formula, case, method, remark, ¹¹⁵In C_Q [MHz], quadrupolar asymmetry parameter ηQ
low-density amorphous InGaZnO4 (5.53 g/cm³), "In atom (bonded to 5 O at 2.10 to 2.30 Å), pristine, quenched model 7", r2SCAN, "such values missed their lab check, which had only other elements; a learned potential made the glass", 132, 0.81